Calculated properties

monoclinic PdPtCo2O4 (C2/m, monoclinic) by revPBE => D(E) averaged from about 0.2 eV below to about 0.2 eV above EF 0.191 states/eV per atom
GaAl7P8 (Pm), -1% uniaxial strain along [010] by HSE06 => calculated electronic band gap 2.44 eV
tungsten(IV) sulfide, 2D sheet, +1.5% uniaxial strain along the shortest lattice vector by MACE-MPA-0 (machine-learned potential) => lowest ω_opt(Γ) (< 0 if imaginary) 259.0 cm-1
tetragonal Nb2Se8I (I422, tetragonal) by PET-MAD-S 1.6 (machine-learned potential) => average volume per atom 27.9 Å³ per atom
zinc-blende SiGe by rSCAN => formation enthalpy 0.02 eV atom⁻¹
alpha-PbO2-type zinc(II) fluoride by r2SCAN+D4 => bulk modulus 112 GPa [lab value: ZnF2 (P42/mnm): bulk modulus = 105 GPa]
Li2SbNbO6 (R-3) by PET-MAD-S 1.6 (machine-learned potential) (remark: without LO-TO splitting) => top zone-centre optical mode 843 cm-1
orthorhombic ZnGePAs (I2_12_12_1, orthorhombic), uniaxial strain ε = -2% along [010] by PBE+D3(BJ) => calculated electronic band gap 0.53 eV
tetragonal WSi2 (I4/mmm), -1% uniaxial strain along [001] by PBE => D(E) averaged from about 0.2 eV below to about 0.2 eV above EF 0.080 states/eV per atom
MgZnSi2As4 (I-4), -3.6% uniaxial strain along [110] by LDA => calculated Eg^dir 0.977 eV
NaSi2N3 (Cmc21) by HSE06@PBE => calculated electronic band gap 5.73 eV
tetragonal MgTe3 (P-42_1m, tetragonal) by LDA (remark: doubtful) => directional harmonic mean hole mass ⟨1/mh*⟩⁻¹ 0.310 m_0